Computed values

Bi4AuIn3 (space group I-42m, tetragonal) by r2SCAN → density 7.732 g/cm³, mean distance to the nearest neighbour 2.826 Å, lattice constant a 6.566 Å, lattice constant c 13.72 Å, mean distance from the Bi site to its 4 nearest neighbours 2.888 Å
Cu2Al5 (space group C2/m) by HISS → density of states within about 0.2 eV of the Fermi level 0.272 states/eV per atom
AlAg2Sr (space group R-3m, rhombohedral) by r2SCAN+SOC → density of states within about 0.2 eV of the Fermi level 0.461 states/eV per atom, mean Fermi velocity 7.445 10⁵ m/s
Si2Ge3C (space group Imm2, orthorhombic), under an applied pressure of 5 GPa by LDA → density of states within about 0.2 eV of the Fermi level 0.045 states/eV per atom
InGa3P3Sb (space group R3m), -0.5% biaxial strain in the (0001) plane by LDA → energy relative to the unstrained cell 0.561 meV/atom, mean in-plane stress, positive in tension -0.797 GPa
SrLaAg2Ga2 (space group P-3m1) by MS-PBEl → formation energy -0.46 eV per atom
Bi2CaSrO6 (space group R3, rhombohedral), (10-10)-plane biaxial strain: -2.25% by r2SCAN+D3(BJ)-ATM → computed smallest direct gap 2.769 eV
NbTaO2Br4I2 (space group Cm, monoclinic) by HSE06+D3(BJ) → formation energy -1.56 eV per atom
SnCdPb4S6 (space group P-3m1, trigonal) by N12 → hole mass (harmonic mean over directions) 0.248 m_e
PdRb2F2Br2 (space group Pmm2, orthorhombic) by r2SCAN+D3(BJ) → formation energy -1.93 eV per atom
Al4GaAuSc (space group P4/mmm, tetragonal) by PET-MAD-S 1.6 (machine-learned potential) → lowest optical phonon at the zone centre (negative if imaginary) 89.04 cm⁻¹
LiVO3 (lithium metavanadate) (space group Cm, monoclinic) by r2SCAN+D3(BJ)-ATM (remark: without LO-TO splitting) → highest zone-center phonon frequency 1022 cm⁻¹
Zn2BaGeAs (space group I4mm, tetragonal) by HSE06 → computed band gap 0.00 eV
Au2CaO4 (space group I41/a, tetragonal) by AM05 → computed band gap 1.67 eV
AlCoSi (space group F-43m, cubic) by PBEsol → formation energy -0.46 eV per atom
Cu3CsS2 (space group C2/m, monoclinic) by PET-OMat-S (machine-learned potential) → volume 19.8 Å³ per atom
MnVZr2 (space group R-3m, rhombohedral), with the lattice vectors of Zr2VW by PBEsol+DMFT → computed band gap 0.00 eV
Tl4H4TeSe3 (space group P1) by rVV10 (remark: doubtful: the cell may not be fully relaxed) → highest zone-centre vibration of the computed cell 4233 cm⁻¹
Ge2SSe2Te (space group P3m1, trigonal) by r2SCAN+rVV10 → lattice constant a 3.592 Å, lattice constant c 12.58 Å, density 5.470 g/cm³, mean distance to the nearest neighbour 2.563 Å
Hg3Se2Te (space group Imm2, orthorhombic) by AM05 → volume 31.1 Å³ per atom
Al4HgAs4S (space group R3m, rhombohedral), with the lattice vectors of HgGa4As4S by HISS → computed band gap 2.49 eV
L12 Pd3Sn (space group Pm-3m), -1.5% biaxial strain in the (111) plane by LDA → energy relative to the unstrained cell 7.540 meV/atom, mean in-plane stress, positive in tension -5.539 GPa
Cd2SbAsS4Br2 (space group Cm, monoclinic) by vdW-DF → formation energy -0.76 eV per atom
Al5InP4Sb2 (space group P3m1, trigonal) by rMS-RPBEl → volume 24.4 Å³ per atom